Calculated properties

amorphous InGaZnO4 quenched at 270 K/ps, O atom (bonded to 2 In and 1 Ga; to 2 In, 1 Ga and 1 Zn without the defect; 3.28 Å from the defect) at interstitial H (charge -1; as a hydroxyl; nearest metals Zn at 2.6 Å, Zn at 2.7 Å, Zn at 2.8 Å, In at 2.9 Å and In at 3.3 Å)
functional: LAK on r²SCAN geometries
remark: such values missed their lab check; a learned potential made the glass; metals trap two of the electrons, and in HSE06 such forms are almost never as stable as charge +1; includes a lasting rearrangement of the glass
quadrupole coupling C_Q of ¹⁷O: 2.92 MHz